Hf0.5Zr0.5O2:Ca,W (3.12 and 3.12 cat%, respectively) in the monoclinic P21/c phase, relaxed lattice parameters and positions (zero stress), one Hf15Zr15CaWO64 SQS, no configurational averaging / DFT (LDA) (remark: not checked against measurements) / average high-frequency dielectric constant ε∞: 5.21
bare anatase TiO2(101), surface Ti atom (bonded to 5 O, and to As of the adsorbate; 0.8 Å below the adsorbate-free surface's top heavy atom) beside intact adsorbed AsH3, coverage 0.86 per nm² / r2SCAN ΔSCF on r2SCAN+rVV10 geometries (remark: its lab check passed, but had no case like this; its calibration, in a metal, may not carry over; less sure for a transition metal in a compound) / Ti 2p3/2 BE (vs. E_vac of the adsorbate-free surface, one-point calibration to experiment): 463.29 eV
cubic AuAl2 (Fm-3m, no. 225), Cu_Au defect, chemical-potential range limited by precipitation of the pure elements or by vacancies forming spontaneously, without other compounds as competing phases / optB86b-vdW on r2SCAN geometries (remark: not checked against measurements) / heat of solution of bulk copper at the Au-rich limit: 0.82 eV / heat of solution of bulk copper at the Al-rich limit: -0.50 eV
amorphous oxide with a metal composition of In:Ga:Zn = 1:3:6, O atom (neighbours Zn at 1.92 Å (which has 4 O), Zn at 2.00 Å (5 O), In at 2.02 Å (4 O); 2.41 Å from the defect) at an O vacancy with one H 2.9 Å away (charge -1; as H on metal; the missing O was bonded to 1 Ga and 2 Zn; the metals nearest to the vacant site are Ga at 1.5 Å, Zn at 1.7 Å, Zn at 1.8 Å, Zn at 2.7 Å and Ga at 3.3 Å) / HSE06 on r2SCAN geometries (remark: such values missed their lab check; a learned potential made the glass; metals trap two of the electrons, and in HSE06 such forms are almost never as stable as charge +1) / NQCC C_Q for ¹⁷O: -5.21 MHz / quadrupole asymmetry parameter η: 0.73
Ga-Zn-O in the amorphous phase (Ga:Zn at. ratio 2:1), Ga atom (bonded to 4 O at 1.80 to 1.90 Å) (the higher in coupling of 2 such), quenched structure 6, no defects / DFT-r2SCAN (remark: such values missed their lab check; a learned potential made the glass) / ⁷¹Ga QCC (C_Q): 24.1 MHz / quadrupole asymmetry parameter η: 0.88
alpha-GaN, Ca_Ga-Sn_Ga, charge +1, spin 1/2, about C1 symmetry, nucleus: Ga with 4 N at 1.93 to 1.95 Å, 4.65 Å from the atom with the most spin / r2SCAN on HSE06 geometries (remark: the isotropic part lacks core polarization; in a test radical the isotropic part was over 25% off the all-electron value) / ⁶⁹Ga isotropic hyperfine coupling: -15.8 MHz / dipolar hyperfine coupling T(⁶⁹Ga) (A∥ = A_iso + 2T): 3.42 MHz
a free-standing (100) film of 6 cation layers cut from polar orthorhombic (Pca21) Hf0.5Zr0.5O2, polar axis c, Hf and Zr in alternate planes, with 1 × (3 O replaced by 2 N) on each face per 26 Å² cell / r2SCAN+rVV10 (remark: not checked against measurements) / ΔE_vac (P+ surface minus P− surface): -0.14 eV
tetragonal Pt2Si (I4/mmm, no. 139), tensile loading in the [001] direction, uniaxial stress state / DFT-r2SCAN (remark: past the first instability in r2SCAN) / interatomic distance for the most elongated Pt–Pt neighbor pair under 32.5% tensile strain: 3.948 Å / interatomic distance for the most elongated Pt–Pt neighbor pair under 35% tensile strain: 4.022 Å / interatomic distance for the most elongated Pt–Pt neighbor pair under 37.5% tensile strain: 4.097 Å / interatomic distance for the most elongated Pt–Pt neighbor pair under 40% tensile strain: 4.171 Å / interatomic distance for the most elongated Pt–Pt neighbor pair under 42.5% tensile strain: 4.246 Å / interatomic distance for the most elongated Pt–Pt neighbor pair under 45% tensile strain: 4.320 Å
zircon (ZrSiO4), F_O-H_i, charge -1, spin 1/2, about C1 symmetry, nucleus: O with 1 Si at 1.61 Å and 2 Zr at 2.20 to 2.23 Å, 2.23 Å from the atom with the most spin / DD-PBE0 on HSE06 geometries / a_iso(¹⁷O): 3.59 MHz / ¹⁷O anisotropic HFCC A_aniso (A∥ = A_iso + 2A_aniso): -1.86 MHz / spin density integrated over the atom's Voronoi cell: 0.036 electrons
the gas-phase protolysis Mo(CH3O)2Cl3 + CH3OH → Mo(CH3O)3Cl2 + HCl / PBE0-D3(BJ)//ωB97X-D3(BJ) (remark: the same calculation in ωB97M-V missed its lab check on transition metals' reaction enthalpies) / enthalpy change from reactants to products at 298 K: 10.4 kJ/mol
monoclinic ZrO2 (P21/c), Nb on Zr's site next to interstitial O, charge 0, spin 1/2, about C1 symmetry, nucleus: Nb with 7 O at 1.92 to 2.39 Å, part of the defect, 3.72 Å from the atom with the most spin / r2SCAN on HSE06 geometries (remark: this charge is never the stable one) / spin density integrated over the atom's Voronoi cell: -0.001 electrons
reaction Co(Me-amd)2(g) + 4 H2O2(g) → Co(s) + 4 CO2(g) + 4 HCN(g) + 11 H2(g), Me-amd: N,N'-dimethylacetamidinate / ωB97M-V with measured sublimation enthalpies (remark: this method missed its lab check) / ΔH_rxn(298 K): -5.96 eV
elementary step N2H4* → NH2NH* + H* on EtCp-covered Mo(110) (2.3 EtCp nm⁻²), A = 1.75 nm² / optB88-vdW//rev-vdW-DF2 (remark: the same calculation in rev-vdW-DF2 missed its lab check on clean surfaces' barriers; the clean surface's cell may differ in width) / change in transition-state energy from the clean surface, with both energies relative to the gas: 0.65 eV
amorphous In-Zn oxide (In:Zn = 1:5), Zn atom (neighbours O at 1.87, 2.00 and 2.01 Å; nearest metal In at 2.86 Å; 2.04 Å from the defect) at an O vacancy with one H 3.3 Å away (charge 0; as H on metal; the missing O was bonded to 4 Zn; the metals nearest to the vacant site are In at 1.8 Å, Zn at 2.0 Å, Zn at 2.1 Å, In at 2.5 Å and Zn at 3.4 Å) / LAK on r2SCAN geometries (remark: a learned potential made the glass; it may ionize in a larger cell; this form is never the stable one in HSE06) / atomic s spin population ρs in the PAW sphere: 0.048 electrons / atomic p spin population (PAW sphere): 0.049 electrons / spin-up minus spin-down d occupation in the atom's PAW sphere: 0.004 electrons
isolated Mg adatom on the clean p(2×2) buckled-dimer Si(100) surface, not reacted with the substrate / HSE06+D3(BJ)//r2SCAN+rVV10 (remark: the same calculation in r2SCAN+rVV10 missed its lab check; may include a change of the surface itself) / energy released on adsorbing a free atom from vacuum (positive if exothermic): 2.03 eV
the second intermediate in the aqueous cleavage of the Si-C bond of SiF3-CH=CH2 (a cluster model of a low-k film, as made or after a plasma) by OH⁻, 3 further explicit waters, etchant at 1 mol/L, associative path; at this point: adduct / ωB97M-V/SMD//B3LYP-D4 / Wiberg bond order (WBO) of the silicon–carbon bond to the leaving group: 0.71 / IAO atomic charge at the Si centre: 1.85 e / leaving C atom charge (IAO): -0.56 e
BF3 adsorbed on the bare (111) facet of Pt, molecular adsorbate, areal density 0.94 nm⁻² / r2SCAN+rVV10 (remark: this method missed its lab check) / adsorption energy E_ads (negative = exothermic): -0.34 eV
tetragonal TiAlN2 (I41/amd, no. 141), Ir_N defect, atomically ordered alloy / PBEsol on r2SCAN geometries (remark: not checked against measurements) / E_sol(Ir) vs. bulk Ir and N2: 8.86 eV
gaseous Co(acac)(C2H4)⁻, doublet, anion of: (acetylacetonato)(ethylene)cobalt / ωB97X-D3(BJ) / oxygen–cobalt–oxygen angle: 89 deg
rock salt MgO, B_Mg-F_O, charge -1, spin 1/2, about Cs symmetry, nucleus: F with 4 Mg at 1.88 to 2.18 Å, part of the defect, 2.55 Å from the atom with the most spin / DFT-HSE06 (remark: in a test radical the isotropic part was over 25% off the all-electron value) / smallest-magnitude ¹⁹F HFC tensor principal component: 37.7 MHz / ¹⁹F principal hyperfine coupling constant (intermediate in magnitude): 43.0 MHz / principal fluorine-19 hyperfine coupling of greatest magnitude: 89.7 MHz / core contribution to the ¹⁹F Fermi-contact hyperfine coupling: -7.38 MHz
α-cristobalite SiO2(101) surface with 4.9 single silanol groups per nm², band of the Si-O stretch of OH bonded to Si (mixed with the motion of the slab's own bonds; 2 modes per cell) at the reacting site before the step O-HfBr3* + H → O-HfBr2* + HBr (earlier: HfBr4 binds at O-H and loses Br as HBr), simulation cell of 1.6 nm² / DFT-PBEsol (remark: not checked against measurements) / infrared intensity per cell for polarization perpendicular to the surface: 31 km/mol
first TS, Si-Si cleavage of Si(OH)3-Si(SiH3)3 (Si cluster) by HF, aq., 3 further explicit waters, etchant at 1 mol/L, associative path; at this point: Si-F forms / B3LYP-D4/C-PCM / Si-Si bond distance (bond to the leaving group): 2.336 Å / imag. freq. (abs. value): 154 cm^-1 / r(Si–F, forming): 2.189 Å / forming bond–leaving group bond angle: 80 deg
hydroxylated monoclinic HfO2(001), with 7.6 bridging OH per nm², N atom (in C8H25N4Sn; bonded to 2 C and Sn; accepting an H bond from O) of reacted Sn(NMe2)4 (turned into C8H25N4Sn (with H from the slab, on Hf and O)), coverage 0.95 per nm² / HSE06 ΔSCF on r2SCAN+rVV10 geometries (remark: its lab check passed, but had no case like this; other products may be lower) / N 1s BE (vs. E_vac of the adsorbate-free surface, one-point calibration to experiment): 403.40 eV
amorphous hydrogenated silicon carbonitride (a-SiCN:H) containing 21 at.% hydrogen (Si46N32C26H28 model), one CH4 molecule, at one cell's bottleneck, in a ring of 9 Si, 4 C and 5 N atoms, centred 1.18 Å from the nearest atom of the undisturbed glass, closest contact H to H 1.65 Å / transition-state theory on r2SCAN+rVV10 (remark: not checked against measurements; the glass is a bond-switching model; for the intact gas, which may also react with the glass; uncertain by an order of magnitude or more; a real film may be far more permeable) / decadic logarithm of the gas permeability coefficient in mol·m⁻¹·s⁻¹·Pa⁻¹ for that cell at infinite dilution and 25 °C: -67.1 / decadic logarithm of the gas permeability coefficient in mol·m⁻¹·s⁻¹·Pa⁻¹ for that cell at infinite dilution and 200 °C: -48.1 / decadic logarithm of the gas permeability coefficient in mol·m⁻¹·s⁻¹·Pa⁻¹ for that cell at infinite dilution and 400 °C: -38.5
a bilayer of ZrSSe (Se-Zr-S from the bottom) on ZrS2 in AbC AbC stacking, sites lettered from the bottom, anions in capitals, strained to a common lattice / optB86b-vdW (remark: not checked against measurements) / electrostatic potential of the top vacuum region relative to the bottom one: 12.9 mV / interlayer shear mode (SM) frequency for rigid layers: 20.7 cm^-1 / rigid-layer compressional mode frequency: 38.9 cm^-1
Zn(C2H5)2 adsorbed on Ir(111) precovered with 4.8 C2H5 per nm², 1.03 nm² cell / RPBE//rev-vdW-DF2 (remark: the same calculation in rev-vdW-DF2 missed its lab check on clean surfaces; it may split as it lands; an adsorbed state may be short-lived) / ΔE_ads relative to the clean surface (positive = weaker adsorption): 1.29 eV
insertion SnCl4(g) + SiHCl(g) → Sn(SiHCl2)Cl3(g) / r2SCAN-D4//ωB97X-D3(BJ) / enthalpy change from reactants to products at 298 K: -253.2 kJ/mol
pyridine adsorbed on Ge(100)-(2×1), with one SH and one H on each dimer, and every SH on the same side of the row, molecular adsorbate, areal density 0.78 nm⁻² / RPBE-D3//r2SCAN+rVV10 (remark: not checked against measurements; at best metastable, as a reacted form is lower in r2SCAN+rVV10) / adsorption energy E_ads (negative = exothermic): -0.56 eV
cleavage of the B–O bond in the borosilicate glass model cluster B(OH)2–OSi(OH)3 by aqueous F⁻, 1 extra explicit water, etchant concentration 1 mol dm⁻³, secondary associative pathway (the lowest path found is another) / PBE0-D3(BJ)/SMD//B3LYP-D4 (remark: this method missed its lab check; with so few waters the barrier may be far off) / overall free-energy barrier ΔG‡ (25 °C, largest climb from the reactants or any earlier minimum): 85.2 kJ/mol
unpassivated clean InN(11-20) surface, reaction H2O(g) → OH* + H* (dissociative adsorption; OH goes to the In atom and H to the N atom) at two bonded surface atoms (bare In and bare N), surface supercell of 1.40 nm² / r2SCAN+rVV10 (remark: this method missed its lab check on barriers; a higher saddle may lie on the way) / activation barrier relative to the adsorbed state: 0.93 eV / ETS relative to separated reactants: -0.51 eV / activation energy for the back reaction: 1.12 eV
COOH adsorbed on the (10-15) surface of ruthenium precovered with 1.2 dmbd per nm², 1.69 nm² cell, dmbd: 2,3-dimethylbutadiene / rev-vdW-DF2 (remark: this method missed its lab check on clean surfaces) / energy of formation from H2O(g), CH4(g) and H2(g): 0.70 eV
CdI2-type HfS2, Ir_Hf defect, atoms exchanged with reservoirs of the pure elements / rev-vdW-DF2 with HSE06 band edges (remark: not checked against measurements) / formation energy for EF in the middle of the band gap: 4.45 eV / lowest-formation-energy charge state at midgap: -1 e